Crystal & Symmetry & System & Theory & Remark & Result \\
\hline
[SiO(OH)3]⁻ + C6H6O = [SiO(C6H5O)(OH)2]⁻ + H2O (aqueous) & - & ligand, in any protonation state: phenolate & ωB97M-V/SMD//B3LYP-D4 with 12 explicit outer waters plus a DLPNO-CCSD(T) correction found without them & not checked against measurements, and ωB97M-V/SMD's mean absolute error on binding constants is 2.5 log units & log10 of the equilibrium constant at 25 °C -1.3 \\
tetragonal (P42/nmc) Hf0.5Zr0.5O2 with Pr on 6.25% of the cation sites and compensating vacancies on 1.56% of the O sites & - & stress-free, one quasi-random Hf15Zr15Pr2O63 cell & r²SCAN+rVV10 & the tetragonal cell is distorted, and is tetragonal only on average & effective coordination number of O 3.3; mean bond length of O 2.150 Å \\
in-plane C_S–C_S neighbour pair in unsupported monolayer 2H-WS2 & - & - & rev-vdW-DF2 & such values missed their lab check & transition level above valence band (0/-1) 1.14 eV; transition level below conduction band (0/-1) 0.72 eV; transition level relative to the vacuum level (0/-1) -4.79 eV; transition level above valence band (-1/-2) 2.27 eV; transition level below conduction band (-1/-2) -0.41 eV; transition level relative to the vacuum level (-1/-2) -3.66 eV \\
bixbyite In2O3 & Ia-3 & complex of zirconium at the indium position and zinc at the indium position (Zr_In–Zn_In), charge +1, spin 1/2, on the In site with 6 O at a mean 2.19 Å and the In site with 6 O at a mean 2.19 Å, about C1 symmetry, nucleus: In with 6 O at 2.15 to 2.19 Å, 2.17 Å from the atom with the most spin & r²SCAN on HSE06 geometries & the isotropic part lacks core polarization & isotropic ¹¹⁵In hyperfine coupling a -114 MHz; axial ¹¹⁵In hyperfine coupling b (A∥ = a + 2b) -3.31 MHz \\
HfZrO4 & Pc & complex of yttrium at the hafnium position and magnesium at the hafnium position (Y_Hf–Mg_Hf), polar orthorhombic phase, Hf and Zr in alternate (001) planes, charge 0, spin 1/2, about C1 symmetry, nucleus: O with 2 Zr at 2.03 to 2.06 Å and 1 Y at 2.25 Å, 2.66 Å from the atom with the most spin & HSE06 hybrid DFT & a lower, rearranged state exists & net p spin on the atom (in its PAW sphere) 0.023 electrons \\
alpha-Al2O3 & R-3c & complex of copper in an interstitial position and carbon at the oxygen position (Cu_i–C_O), charge 0, spin 1/2, about C1 symmetry, nucleus: C with 4 Al at 1.90 to 1.99 Å and 1 Cu at 1.91 Å, part of the defect, 1.91 Å from the atom with the most spin & r²SCAN on HSE06 geometries & in a test radical the isotropic part was over 25% off the all-electron value & isotropic ¹³C hyperfine coupling a 27.8 MHz; axial ¹³C hyperfine coupling b (A∥ = a + 2b) 33.9 MHz \\
amorphous Ta2O5 with a surface OH density of 4.7 nm⁻² & - & etch step *Ta + *OH + HCl(g) + H2O(g) → *Ta-Cl + H2O(g) + H2O(g) (HCl turning OH into H2O, with H2O as the proton's relay), initial Ta coordination: O at 1.90, O at 1.90, O at 1.90, O at 2.04, O at 2.09, O at 2.10 Å, lateral cell area 1.27 nm² & r²SCAN+rVV10 & one patch of a glass that a learned potential made; the saddle covers only a later part of the step; the surface is metastable, as it has a lower form; charges from the smooth valence density & Bader charge of the reacting Cl atom at the transition state -0.72 e \\
(110)-stacked superlattice of perovskite-structured BaTiO3 and BaSnO3 & - & 3 and 1 cation planes in turn, stress-free, space group Pmm2 & r²SCAN+rVV10 & not checked against measurements & effective coordination number of Ti 5.3; largest displacement of Ti from its ideal site 0.18 Å; mean bond length of Sn 2.061 Å; shortest bond of Sn 2.045 Å; effective coordination number of Sn 6; largest displacement of Sn from its ideal site 0.04 Å \\
(0001) face of bare cobalt & - & ordered monolayer of the carboxylic acid C7HF5O2 (R-COOH → RCOO* + ½ H2, R = pentafluorophenyl), coverage 2.72 molecules nm⁻², 1 per surface cell & rev-vdW-DF2 & - & mean number of bonds to the surface 2 per molecule; mean bond length from the molecule's O to the surface's Co 1.96 Å \\
tetragonal SrTiO3 & I4/mcm & tungsten at the titanium position (W_Ti), charge +1, spin 1/2, about C1 symmetry, nucleus: W with 6 O at 1.88 to 1.97 Å, part of the defect and with the most spin & PBEsol on HSE06 geometries & transition-metal guests' couplings missed their lab check; some of the distortion may be the host's own; the orbital term is left out, and may be large; the isotropic part lacks core polarization & axial ¹⁸³W hyperfine coupling b (A∥ = a + 2b) -10.1 MHz \\
gaseous Sn(iPr)(NMe2)3 & - & name: tris(dimethylamido)(isopropyl)tin & binary-encounter-Bethe (BEB) theory on G0W0 levels//ωB97X-D3(BJ) & this method missed its lab check & peak total electron-impact ionization cross section 39.8 Å² \\
LiF(100) & - & ligand transfer F* + SiI4 → I* + SiFI3, which hands I to a top Li atom (originally bonded to 5 F), cell area 1.18 nm² & RPBE//r²SCAN+rVV10 & not checked against measurements & adsorption energy before reaction (negative if bound) 0.30 eV; reaction energy (from the separated reactants to the adsorbed products, before desorption) 1.11 eV; reaction energy (from the separated reactants to the separated products, in the surface's lowest form found) 0.14 eV \\
reaction MoH2(EtCp)2* → MoH2(EtCp)* + (EtCp)* on Mo(110) precovered with 9.1 O per nm² & - & A = 1.75 nm² & harmonic transition-state theory on optB88-vdW//rev-vdW-DF2 & the same calculation in rev-vdW-DF2 missed its lab check on clean surfaces' barriers; an adsorbate's ring lies on the surface, and has nearly left its metal; may be too fast, as any rise to the separated fragments isn't counted & log10 of the forward rate constant in s⁻¹ (200 °C) 10.0; log10 of the forward rate constant in s⁻¹ (300 °C) 10.4; log10 of the forward rate constant in s⁻¹ (400 °C) 10.7 \\
bare monoclinic HfO2(-111) & - & F atom (bonded to C; F-C 1.37 Å) of intact adsorbed hexafluorobutadiene, coverage 0.76 per nm² & r²SCAN ΔSCF on r²SCAN+rVV10 geometries & not checked against measurements; at best metastable, as a reacted form is lower & core-level F 1s binding-energy shift (relative to F bonded to C in gaseous C4F6, 1.31 Å from its heavy neighbour) -3.38 eV; initial-state part of the F 1s shift (relative to F bonded to C in gaseous C4F6, 1.31 Å from its heavy neighbour) -1.79 eV; final-state (screening) part of the F 1s shift (relative to F bonded to C in gaseous C4F6, 1.31 Å from its heavy neighbour) -1.59 eV \\
gaseous MgCp(SMe) & - & name: (cyclopentadienyl)(methanethiolato)magnesium & G0W0@ωB97X-D3(BJ)//ωB97X-D3(BJ) & not checked against measurements & binding energy of occupied level 2 (counted from the highest, with levels of like energy grouped) 9.2 eV; binding energy of occupied level 3 (counted from the highest, with levels of like energy grouped) 9.3 eV; binding energy of occupied level 4 (counted from the highest, with levels of like energy grouped) 12.0 eV; binding energy of occupied level 5 (counted from the highest, with levels of like energy grouped) 13.4 eV; binding energy of occupied level 6 (counted from the highest, with levels of like energy grouped) 14.0 eV; binding energy of occupied level 7 (counted from the highest, with levels of like energy grouped) 14.2 eV \\
one B atom on free-standing monolayer 1H-MoS2 with O in place of one S of the upper face & - & - & RPBE-D3(0) on r²SCAN+rVV10 geometries & r2SCAN+rVV10 missed the one such barrier measured; bonds of the sheet break open; a trap on the path costs more to leave; only between two bound sites, not for getting free; partly strain, at r2SCAN+rVV10's lattice constant & barrier to pass through the sheet from where it lands (from above) 1.44 eV; barrier to pass through the sheet from where it lands (from below) 1.51 eV \\
gaseous MeCN & - & name: acetonitrile & G0W0@ωB97X-D3(BJ)//ωB97X-D3(BJ) & - & binding energy of occupied level 1 (counted from the highest, with levels of like energy grouped) 12.6 eV; binding energy of occupied level 2 (counted from the highest, with levels of like energy grouped) 13.4 eV; binding energy of occupied level 3 (counted from the highest, with levels of like energy grouped) 16.4 eV; binding energy of occupied level 4 (counted from the highest, with levels of like energy grouped) 17.6 eV \\
amorphous indium gallium zinc oxide with an atomic ratio of In:Ga:Zn = 2:1:2 & - & O atom (neighbours Ga at 1.88 Å (which has 5 O), Zn at 2.04 Å (4 O), In at 2.18 Å (4 O), In at 2.25 Å (6 O); 2.43 Å from the defect) at an O vacancy (charge +2; the missing O was bonded to 2 In and 1 Zn; nearest metals In at 1.7 Å, In at 2.4 Å, Zn at 2.8 Å, Ga at 3.1 Å and Zn at 3.5 Å), 1 eV broadening applied, energy calibrant: measured ZnO peak & r²SCAN with a full core hole & such values missed their lab check; a learned potential made the glass & onset of the O K-edge absorption (where the cross-section reaches 0.25 Mb) 532.19 eV; centroid of the O K-edge absorption (over 528 to 548 eV) 538.27 eV; peak energy of the O K-edge absorption (1st of 2 peaks) 534.6 eV; peak energy of the O K-edge absorption (2nd of 2 peaks) 537.6 eV \\
the reactant complex of the gas-phase abstraction RhCl3 + GeH3 → RhCl2 + GeH3Cl & - & doublet & ωB97X-D3(BJ) & a ground state's spin is unsure & entropy at 298 K and 1 bar relative to the separated reactants -150.7 J/(mol K) \\
reaction Hf(N(CH3)2)4* + H* → Hf(N(CH3)2)3* + HN(CH3)2* on Hf/N-terminated HfN(100) & - & - & RPBE//rev-vdW-DF2 & the saddle is only one stage's, and another may be higher; a lower minimum lies just before the saddle; DFT didn't follow the whole path & activation barrier from the separately adsorbed reactants 1.73 eV \\
hafnon (HfSiO4) & - & complex of phosphorus at the silicon position and phosphorus at the silicon position (P_Si–P_Si), charge -1, spin 1/2, about C1 symmetry, nucleus: O with 1 P at 1.72 Å and 2 Hf at 2.11 to 2.12 Å, 1.72 Å from the atom with the most spin, the lower in isotropic coupling's size of 2 such & HSE06 hybrid DFT & this charge is never the stable one & net p spin on the atom (in its PAW sphere) 0.062 electrons \\
amorphous indium gallium zinc oxide with an atomic ratio of In:Ga:Zn = 10:1:1 & - & O atom (bonded to 2 In and 1 Ga at 1.81 to 2.11 Å) (the higher in coupling of 2 such), no defects, quench #5 & r2SCAN meta-GGA & such values missed their lab check; a learned potential made the glass & quadrupole coupling C_Q of ¹⁷O 5.05 MHz; field-gradient asymmetry η 0.33 \\
β-Ga2O3 & C2/m & W on Ga's site, charge 0, spin 3/2, on the Ga site with 6 O at a mean 2.00 Å, about Cs symmetry, nucleus: Ga with 4 O at 1.83 to 1.87 Å, 3.43 Å from the atom with the most spin, mean of 2 alike & HSE06 hybrid DFT & the isotropic part lacks core polarization & principal ⁶⁹Ga hyperfine value (smallest in size) 14.1 MHz; principal ⁶⁹Ga hyperfine value (middle in size) 14.4 MHz; principal ⁶⁹Ga hyperfine value (largest in size) 16.3 MHz \\
Al vacancy near the pseudomorphic Al0.5Ga0.5N/GaN(0001) interface & - & d = 1.6 Å from interface 1 into Al0.5Ga0.5N, the Ga face (0001) of GaN against Al0.5Ga0.5N, 4-fold N coordination & r2SCAN meta-GGA & one site in one model; the same calculation in HSE06 missed its lab check & transition level above valence band of GaN (0/-1) 0.90 eV; transition level above valence band of GaN (-1/-2) 1.31 eV; transition level above valence band of GaN (-2/-3) 1.64 eV \\